Computed values

Ta3Pb (P4/mmm) by HISS → density of states within about 0.2 eV of the Fermi level 0.359 states/eV per atom, mean Fermi velocity 4.836 10⁵ m/s